Computed values

With GGA-PBEsol, we obtain for rhombohedral Bi2FeSrO6 (#146) (ε_[0001] = +1%, uniaxial) a net magnetic moment of 0.4 μB/atom. Calculations on trigonal VW2S4Te2 (#156) with optB88-vdW yield a net magnetic moment of 0.1 μB/atom. Calculations on orthorhombic VTa2HfO8 (#21) (under 3 GPa pressure) with HSE06 yield a net magnetic moment of 0.2 μB/atom. Calculations on triclinic Pt2NiCo (#2) with HSEsol yield a net magnetic moment of 1.0 μB/atom. Calculations on monoclinic MnMg5S6 (#12) with optB88-vdW+SOC yield a net magnetic moment of 0.4 μB/atom. Calculations on Ni4AgCu (Amm2) with SOGGA yield a net magnetic moment of 0.3 μB/atom. Calculations on cubic Ir2RuGe (#225) with PBEsol+SOC yield a net magnetic moment of 0.3 μB/atom. Calculations on hexagonal Pt6MoCr (#187) with r²SCAN-L yield a net magnetic moment of 0.4 μB/atom.